First-principles data

crystal, symmetry, system, method, result, lab value
Ga2Se2Te, I41md, "Se-site Sb (Sb_{Se}), 1 in 12", DFT-r2SCAN, lattice parameter a 7.345 Å; length of lattice vector c 11.02 Å; ⟨d⟩ from the doped site to its 3 NNs 2.639 Å; change in cell volume per atom 1.792 %, -
michenerite (BiPdTe), -, -, DFT-r2SCAN, lattice parameter a 6.726 Å, a = 6.651 Å (michenerite)
Al2RaTe4, I422, "Ra-site Cs (Cs_{Ra}), 1 in 4", DFT-r2SCAN, lattice parameter a 8.941 Å; length of lattice vector c 6.714 Å; ⟨d⟩ from the doped site to its 8 NNs 3.825 Å; change in cell volume per atom 1.839 %, -
BaHBr2, P2/m, "Ba-site Eu (Eu_{Ba}) (10-fold site), 1 in 8", DFT-PBEsol, lattice parameter a 5.327 Å; b 5.374 Å; length of lattice vector c 7.597 Å; ⟨d⟩ from the doped site to its 10 NNs 3.264 Å; change in cell volume per atom -1.745 %, -
TlRuF6, R-3, "Ru-site Ir (Ir_{Ru}), 1 in 4", DFT-r2SCAN, lattice parameter a 5.518 Å; length of lattice vector c 15.49 Å; ⟨d⟩ from the doped site to its 6 NNs 1.891 Å; change in cell volume per atom -0.129 %, -
MoSc2O6, I-42m, -, DFT-HSE06, lattice parameter a 3.873 Å; length of lattice vector c 14.58 Å; mass density 4.280 g cm⁻³; mean nearest-neighbor separation 1.923 Å; average bond length from Mo to its 4 closest atoms 1.754 Å, -
niobium(II) sulfide (NbS), P-3m1, "Nb-site Pb (Pb_{Nb}), 1 in 18", DFT-r2SCAN, lattice parameter a 3.348 Å; length of lattice vector c 6.694 Å; ⟨d⟩ from the doped site to its 6 NNs 2.765 Å; change in cell volume per atom 4.077 %, -
GaTi4C2, Cmcm, -, DFT-r2SCAN, lattice parameter a 3.151 Å; b 10.48 Å; length of lattice vector c 11.01 Å, -